DFT results

At the r²SCAN+rVV10 level, the etch step *RuO + *F → RuOF(g) (the Ru is an adatom, and takes F from the terrace) on Ru(0001) with 1.0×10¹⁴ F/cm² on its terrace (1.01 nm² surface cell) (remark: the saddle may be that of another motion) shows a ruthenium-fluorine distance in the transition-state geometry, for the bond that forms of 3.47 Å, a Ru–F separation at the saddle point (shortest of 3 bonds broken in the reaction) of 2.86 Å, a length of the longest of 3 scissile Ru-F bonds in the transition-state geometry of 5.18 Å and a lower bound on the magnitude of the transition-state imaginary frequency of 98 cm-1.